1. gaseous SnH3F, name: fluorotrihydridotin: PBE0-D3(BJ)//ωB97X-D3(BJ) (remark: not checked against measurements) VIE 11.70 eV, first adiabatic ionization energy (cation relaxes to a rearranged structure) 9.05 eV, AEA 0.26 eV, VDE of the anion 1.85 eV
2. gaseous Si(OMe)3(StBu), name: (tert-butanethiolato)trimethoxysilane: ωB97M-V//ωB97X-D3(BJ) (remark: not checked against measurements) VIE 8.82 eV, adiabatic ionization energy 8.27 eV, AEA (anion consists of loosely bound fragments) 0.33 eV, vertical detachment energy of the anion (weakly bound fragments) 3.40 eV
3. gaseous Au(CNMe), name: (methyl isocyanide)gold: r2SCAN-D4//ωB97X-D3(BJ) (remark: not checked against measurements) VIE 6.71 eV, adiabatic ionization energy 6.56 eV, AEA (anion consists of loosely bound fragments) 1.50 eV, vertical detachment energy of the anion (weakly bound fragments) 2.79 eV
4. gaseous MoCl2(OH), name: dichloro(hydroxo)molybdenum: ωB97M-V//ωB97X-D3(BJ) (remark: not checked against measurements) VIE 9.08 eV, adiabatic ionization energy 8.52 eV, EA_v 1.22 eV, AEA 1.85 eV, VDE of the anion 2.86 eV
5. gaseous GaMe3(OMe2), name: (dimethyl ether)trimethylgallium: ωB97M-V//ωB97X-D3(BJ) (remark: not checked against measurements) VIE 8.90 eV, adiabatic ionization energy 7.78 eV
6. gaseous Al(NH2), name: amidoaluminium: CCSD(T)//ωB97X-D3(BJ) VIE 8.54 eV
7. gaseous CH, name: methylidyne: B2GP-PLYP-D3(BJ)//ωB97X-D3(BJ) (remark: not checked against measurements) VIE 10.78 eV, EA_v 1.18 eV, VDE of the anion 1.18 eV
8. gaseous SiBr2, name: dibromosilylene: PBE0-D3(BJ)//ωB97X-D3(BJ) VIE 9.51 eV, adiabatic ionization energy 9.10 eV
9. gaseous Ru(acac)(CO)2, name: (acetylacetonato)dicarbonylruthenium: PBE0-D3(BJ)//ωB97X-D3(BJ) (remark: not checked against measurements) VIE 8.20 eV, adiabatic ionization energy 7.55 eV, EA_v 1.65 eV, AEA 1.83 eV, VDE of the anion 2.00 eV
10. gaseous GeH2F2, name: difluorogermane: r2SCAN-D4//ωB97X-D3(BJ) (remark: this method's mean absolute error is over its lab check's limit) VIE 12.31 eV
11. gaseous InMe2Et, name: ethyldimethylindium: r2SCAN-D4//ωB97X-D3(BJ) (remark: not checked against measurements) VIE 8.24 eV, adiabatic ionization energy 7.30 eV, AEA 0.38 eV, VDE of the anion 1.05 eV
12. gaseous SiCl3(OAc), name: (acetato)trichlorosilane: PBE0-D3(BJ)//ωB97X-D3(BJ) (remark: not checked against measurements) VIE 10.63 eV, adiabatic ionization energy 9.95 eV, AEA 0.62 eV, VDE of the anion 2.82 eV
13. gaseous MoMeCl4, name: tetrachloro(methyl)molybdenum: CCSD(T)//ωB97X-D3(BJ) (remark: not checked against measurements) VIE 8.78 eV, first adiabatic ionization energy (cation relaxes to a rearranged structure) 8.19 eV, EA_v 3.24 eV, AEA 3.72 eV, VDE of the anion 3.88 eV
14. gaseous V(OiPr)2, name: diisopropoxovanadium: PBE0-D3(BJ)//ωB97X-D3(BJ) (remark: not checked against measurements) VIE 7.05 eV, adiabatic ionization energy 6.87 eV, EA_v 0.13 eV, AEA 0.18 eV, VDE of the anion 0.18 eV
15. gaseous RhCp(CO)(CNMe), name: carbonyl(cyclopentadienyl)(methyl isocyanide)rhodium: ωB97M-V//ωB97X-D3(BJ) (remark: not checked against measurements) VIE 6.73 eV, adiabatic ionization energy 6.43 eV, AEA 0.06 eV, VDE of the anion 1.16 eV
16. gaseous Mg(NH2)(OtBu), name: amido(tert-butoxo)magnesium: ωB97M-V//ωB97X-D3(BJ) (remark: not checked against measurements) VIE 8.88 eV, first adiabatic ionization energy (cation relaxes to a rearranged structure) 8.61 eV, AEA 0.18 eV, VDE of the anion 0.93 eV
17. gaseous RuH2(CO)2, name: dicarbonyldihydridoruthenium: CCSD(T)//ωB97X-D3(BJ) (remark: not checked against measurements) VIE 8.72 eV, first adiabatic ionization energy (cation relaxes to a rearranged structure) 8.26 eV, EA_v 0.87 eV, AEA 1.47 eV, VDE of the anion 3.59 eV
18. gaseous Nb(SH)3, name: tris(sulfanyl)niobium: B2GP-PLYP-D3(BJ)//ωB97X-D3(BJ) (remark: not checked against measurements; the neutral has a lower form) VIE 7.67 eV, adiabatic ionization energy 7.22 eV, EA_v 1.19 eV, AEA (anion rearranges) 3.29 eV
19. gaseous Zn(OH)(iPr-amd), name: (N,N'-diisopropylacetamidinato)(hydroxo)zinc: ωB97M-V//ωB97X-D3(BJ) (remark: not checked against measurements) VIE 7.63 eV, adiabatic ionization energy 7.42 eV
20. gaseous ZrClBr3, name: tribromochlorozirconium: PBE0-D3(BJ)//ωB97X-D3(BJ) VIE 10.49 eV
21. gaseous NH2F, name: fluoroamine: ωB97M-V//ωB97X-D3(BJ) VIE 11.48 eV
22. gaseous MoO, name: molybdenum monoxide: r2SCAN-D4//ωB97X-D3(BJ) (remark: not checked against measurements) VIE 7.72 eV, EA_v 0.86 eV
23. gaseous Ni(CO)2(N2), name: dicarbonyl(dinitrogen)nickel: ωB97M-V//ωB97X-D3(BJ) (remark: not checked against measurements; the double hybrid and the other functionals disagree) VIE 7.83 eV, EA_v 0.43 eV, AEA 0.58 eV, VDE of the anion 0.70 eV
24. gaseous ReCl, name: rhenium monochloride: r2SCAN-D4//ωB97X-D3(BJ) (remark: not checked against measurements; includes a large, rough spin-orbit shift; a ground state's spin is unsure) VIE 7.68 eV, adiabatic ionization energy 7.66 eV, EA_v 1.37 eV, AEA 1.59 eV